Calculated properties

| formula | symmetry | system | method | remark | result |
|---|---|---|---|---|---|
| ordered Rb$_{0.5}$Li$_{0.5}$Br | P4/nmm, No. 129 | (100) slab, thickness t = 10.0 Å | HSE | - | ionization energy 7.03 eV |
| irarsite (IrAsS) | P213 | - | PET-OMAD-S (machine-learned potential) | - | longitudinal speed of sound in a polycrystal 5.432 km/s; transverse speed of sound in a polycrystal 3.153 km/s; elastic Debye temperature 412.6 K |
| In5N2PAs2 | R3m | (11-20) surface, 3.9 Å film | GGA-PBEsol | - | surface energy 0.38 J/m² |
| Sc$_{12}$In$_3$Sn | P4/mmm, No. 123 | Cd-for-In substitution (Cd$_\text{In}$) (site 1 of 2), 1 in every 6 substituted | r2SCAN+SOC | - | density of states within about 0.4 eV of the Fermi level 1.448 states/eV per atom |
| Ag$_2$Cu$_7$ | Immm, No. 71 | (110) slab, thickness t = 8.4 Å | LDA | - | density of states within about 0.2 eV of the Fermi level 0.290 states/eV per atom |
| CaPtAl | P4/nmm, No. 129 | (100) slab, thickness t = 6.3 Å | HSE | - | calculated band gap 0.00 eV |
| hafnium disulfide (HfS$_2$) | - | 2D slab | HISS | - | electron affinity 4.89 eV |
| Ti$_6$AsPO | Cm, No. 8 | - | GGA-PBEsol | - | formation energy -1.33 eV per atom |
| Fe$_2$Ir | C2/m, No. 12 | (100) slab, thickness t = 8.3 Å | HSE | - | work function 4.22 eV |
| MnFe2Ni3 | P4/mmm | Cu substituting for Ni (site 3 of 4), 16.7% Cu | GGA-PBEsol | - | lattice constant a 2.452 Å; lattice constant c 21.46 Å; mean distance from the doped site to its 12 nearest neighbours 2.519 Å; change in volume per atom 0.914 % |
| Sr$_2$CaIr | Pnma, No. 62 | (010) slab, thickness t = 4.8 Å | vdW-DF3-opt1 | - | work function 2.76 eV |
| Ti3In | Fm-3m | neutral N interstitial, 32-atom cell, Ti-rich | BEEF-vdW | doubtful: it includes the strain energy of another functional's geometry | formation energy -2.19 eV |
| Ti$_4$Rh$_5$Al | P4/mmm, No. 123 | (101) slab, thickness t = 5.7 Å | GGA-PBEsol | - | density of states within about 0.2 eV of the Fermi level 0.954 states/eV per atom |
| Ca5PdAg4 | P4/mmm | (110) surface, 5.1 Å film | GGA-PBEsol | - | work function 2.66 eV |
| tetragonal Fe₂CeP₂ | I4/mmm | lithium substitutional on cerium, 1 in 5 | GGA-PBEsol | - | substitution energy 2.05 eV |
| PdSiS$_3$ | C2/m, No. 12 | Fe-for-Pd substitution (Fe$_\text{Pd}$), 1 in every 6 substituted | rVV10 | - | net spin moment of the cell 2 μB; largest spin moment on one atom 1.863 μB |
| Ga$_3$Al$_5$PAs$_7$ | Pm, No. 6 | neutral Al-site vacancy (V$_\text{Al}$) (site 2 of 5), 32-atom host supercell, chemical potentials taken from the elemental phases | GGA-PBEsol | - | formation energy 4.22 eV |
| YbPtGe | Pnma, No. 62 | - | MACE-MPA-0 (machine-learned potential) | - | volume 19.6 Å³ per atom |
| ZrIrPdAl | F$\bar{4}$3m, No. 216 | (110) slab, thickness t = 6.7 Å | r2SCAN+rVV10 | - | calculated band gap 0.00 eV |
| La$_6$In$_2$Al | P$\bar{6}$2m, No. 189 | (10$\bar{1}$0) slab, thickness t = 14.6 Å | r2SCAN+SOC | - | calculated band gap 0.00 eV |
| Nb4CrN5 | I4/m | (100) surface, 3.4 Å film | GGA-PBEsol | doubtful: the result may have an error that comes from the set-up or the analysis | largest spin moment on one atom 2.527 μB |
| Ni$_2$Si$_3$ | P6$_3$/mmc, No. 194 | Co-for-Ni substitution (Co$_\text{Ni}$), 1 in every 12 substituted | BLYP | - | density of states within about 0.4 eV of the Fermi level 0.289 states/eV per atom |
| Sr2VNbO6 | C2/m | La substituting for Sr, 1 in 6 | GGA-PBEsol | - | density of states within about 0.4 eV of the Fermi level 0.352 states/eV per atom; spin polarisation near the Fermi level 43.60 %; net spin moment of the cell 4.77 μB; largest spin moment on one atom 1.160 μB |
| 1T-titanium disulfide | P$\bar{3}$m1, No. 164 | Re-for-Ti substitution (Re$_\text{Ti}$), 1 in every 9 substituted | r2SCAN+D3(BJ) | - | lattice constant a 3.362 Å; lattice constant c 5.729 Å; mean distance from the doped site to its 6 nearest neighbours 2.399 Å; change in volume per atom -1.857 % |